DFT (r2SCAN) run on monoclinic BaLa2IrO8 (P2/m), at 300 K finished: frequency at 50% cumulative lattice thermal conductivity = 59 1/cm, frequency at 90% cumulative lattice thermal conductivity = 263 1/cm
r2SCAN+rVV10 run on Ag2CuTaTe4 (P-42m), at 300 K finished: frequency at 50% cumulative lattice thermal conductivity = 18 1/cm, frequency at 90% cumulative lattice thermal conductivity = 41 1/cm
DFT (r2SCAN) run on monoclinic Cd2CaRb2O4 (C2/m), at 300 K finished: frequency at 50% cumulative lattice thermal conductivity = 46 1/cm, frequency at 90% cumulative lattice thermal conductivity = 177 1/cm
DFT (r2SCAN) run on monoclinic RuO5P (C2/c), at 600 K finished: frequency at 50% cumulative lattice thermal conductivity = 81 1/cm, frequency at 90% cumulative lattice thermal conductivity = 530 1/cm
DFT (r2SCAN) run on monoclinic Cd2OS (Cm), at 300 K finished: frequency at 50% cumulative lattice thermal conductivity = 41 1/cm, frequency at 90% cumulative lattice thermal conductivity = 115 1/cm
r2SCAN+U run on rhombohedral CrAlGa2O6 (R3), at 600 K finished: frequency at 50% cumulative lattice thermal conductivity = 90 1/cm, frequency at 90% cumulative lattice thermal conductivity = 256 1/cm
r2SCAN+rVV10 run on orthorhombic NaKSe (Pnma), at 300 K finished: frequency at 50% cumulative lattice thermal conductivity = 47 1/cm, frequency at 90% cumulative lattice thermal conductivity = 98 1/cm
r2SCAN+rVV10 run on monoclinic BiLaS3 (P21/m), at 600 K finished: frequency at 50% cumulative lattice thermal conductivity = 38 1/cm, frequency at 90% cumulative lattice thermal conductivity = 134 1/cm
DFT (r2SCAN) run on rhombohedral Sr6YGaB6O18 (R-3), at 300 K finished: frequency at 50% cumulative lattice thermal conductivity = 55 1/cm, frequency at 90% cumulative lattice thermal conductivity = 136 1/cm
r2SCAN+rVV10 run on Rb6O2Se (P31m), at 300 K finished: frequency at 50% cumulative lattice thermal conductivity = 25 1/cm, frequency at 90% cumulative lattice thermal conductivity = 77 1/cm
r2SCAN+U run on rhombohedral CrSc3O6 (R-3), at 600 K finished: frequency at 50% cumulative lattice thermal conductivity = 95 1/cm, frequency at 90% cumulative lattice thermal conductivity = 241 1/cm
DFT (r2SCAN) run on orthorhombic Cu2SiSe3 (Cmc21), at 300 K finished: frequency at 50% cumulative lattice thermal conductivity = 30 1/cm, frequency at 90% cumulative lattice thermal conductivity = 60 1/cm
DFT (r2SCAN) run on cubic Mg2Ge, at 600 K finished: frequency at 50% cumulative lattice thermal conductivity = 102 1/cm, frequency at 90% cumulative lattice thermal conductivity = 221 1/cm
DFT (r2SCAN) run on rhombohedral Mg2Cu3SbO6 (R-3c), at 600 K finished: frequency at 50% cumulative lattice thermal conductivity = 89 1/cm, frequency at 90% cumulative lattice thermal conductivity = 265 1/cm
DFT (r2SCAN) run on cubic ordered Ge0.125Si0.875 (P-43m), at 300 K finished: frequency at 50% cumulative lattice thermal conductivity = 80 1/cm, frequency at 90% cumulative lattice thermal conductivity = 201 1/cm
DFT (r2SCAN) run on trigonal ZnSrAsO (P-3m1), at 300 K finished: frequency at 50% cumulative lattice thermal conductivity = 50 1/cm, frequency at 90% cumulative lattice thermal conductivity = 134 1/cm
DFT (r2SCAN) run on CaSeO3 (P21/c), at 600 K finished: frequency at 50% cumulative lattice thermal conductivity = 58 1/cm, frequency at 90% cumulative lattice thermal conductivity = 199 1/cm
DFT (r2SCAN) run on monoclinic W2ScYN6 (C2/c), at 300 K finished: frequency at 50% cumulative lattice thermal conductivity = 50 1/cm, frequency at 90% cumulative lattice thermal conductivity = 141 1/cm
DFT (r2SCAN) run on La2YScS6 (P21/c), at 600 K finished: frequency at 50% cumulative lattice thermal conductivity = 38 1/cm, frequency at 90% cumulative lattice thermal conductivity = 164 1/cm
r2SCAN+rVV10 run on rhombohedral AuYTe2 (R3m), at 300 K finished: frequency at 50% cumulative lattice thermal conductivity = 19 1/cm, frequency at 90% cumulative lattice thermal conductivity = 45 1/cm
DFT (r2SCAN) run on rhombohedral NbIr3Ba4O12 (R-3m), at 600 K finished: frequency at 50% cumulative lattice thermal conductivity = 60 1/cm, frequency at 90% cumulative lattice thermal conductivity = 242 1/cm
DFT (r2SCAN) run on CoRu3 (P-6m2), at 300 K finished: frequency at 50% cumulative lattice thermal conductivity = 155 1/cm, frequency at 90% cumulative lattice thermal conductivity = 215 1/cm
r2SCAN+rVV10 run on InGeAsS (P3m1), at 600 K finished: frequency at 50% cumulative lattice thermal conductivity = 57 1/cm, frequency at 90% cumulative lattice thermal conductivity = 107 1/cm
DFT (r2SCAN) run on cubic HfSr6O8 (Fm-3m), at 300 K finished: frequency at 50% cumulative lattice thermal conductivity = 51 1/cm, frequency at 90% cumulative lattice thermal conductivity = 143 1/cm
r2SCAN+U run on triclinic MnVO5P (P-1), at 600 K finished: frequency at 50% cumulative lattice thermal conductivity = 71 1/cm, frequency at 90% cumulative lattice thermal conductivity = 228 1/cm
DFT (r2SCAN) run on rhombohedral AlNdO3 (R-3c), at 300 K finished: frequency at 50% cumulative lattice thermal conductivity = 111 1/cm, frequency at 90% cumulative lattice thermal conductivity = 485 1/cm
r2SCAN+rVV10 run on 3R-WS2 (R3m), at 300 K finished: frequency at 50% cumulative lattice thermal conductivity = 104 1/cm, frequency at 90% cumulative lattice thermal conductivity = 141 1/cm
DFT (r2SCAN) run on SrHg2O2Cl2 (P21/c), at 300 K finished: frequency at 50% cumulative lattice thermal conductivity = 26 1/cm, frequency at 90% cumulative lattice thermal conductivity = 88 1/cm
DFT (r2SCAN) run on tetragonal Ho4Na5Si4O16F (I-4), at 300 K finished: frequency at 50% cumulative lattice thermal conductivity = 51 1/cm, frequency at 90% cumulative lattice thermal conductivity = 201 1/cm
r2SCAN+rVV10 run on La4SbTe2Se (P2/m), at 600 K finished: frequency at 50% cumulative lattice thermal conductivity = 53 1/cm, frequency at 90% cumulative lattice thermal conductivity = 98 1/cm
r2SCAN+rVV10 run on Pd3V2S8 (P-3m1), at 600 K finished: frequency at 50% cumulative lattice thermal conductivity = 29 1/cm, frequency at 90% cumulative lattice thermal conductivity = 102 1/cm
r2SCAN+U run on BiMnO3 (C2/c), at 300 K finished: frequency at 50% cumulative lattice thermal conductivity = 43 1/cm, frequency at 90% cumulative lattice thermal conductivity = 215 1/cm